Simulation summary

| crystal | space group | theory | remark | excess enthalpy over a mechanical mixture of I4/mmm LaRu2Si2N and I4/mmm LaRu2Ge2N [meV per atom] |
|---|---|---|---|---|
| La2Ru4Si3GeN2 | Amm2 | BEEF-vdW | doubtful: the cell and its end members may not have kept one structure | 2.717 |
| ordered LaRu2Si0.5Ge1.5N | Amm2, #38 | DFT (PBEsol) | doubtful: the cell and its end members may not have kept one structure | 1.056 |
| LaRu2SiGeN | I4mm, #107 | HISS+SOC | doubtful: the cell and its end members may not have kept one structure | -0.626 |